Simulation summary

Q: What does PET-OMat-S+D3(BJ) (machine-learned potential) give for cinnabar-type HgSe (space group P3_221) (under +2.4% shear between [11-20] and [1-100])?
A: The elastic strain energy is 0.706 meV atom⁻¹ and the shearing stress is 0.375 GPa.

Q: What does HSE12 give for V2TeSe6 (space group P-31m)?
A: The magnetization M is 0.40 μ_B/atom.

Task: estimate the r²SCAN result for NiFe (space group Pm-3m).
Answer: ΔEf 0.04 eV atom⁻¹

Task: estimate the HSE06 result for Ca2ScPd4Ge3 (space group P-4m2).
Answer: incompressibility 93 GPa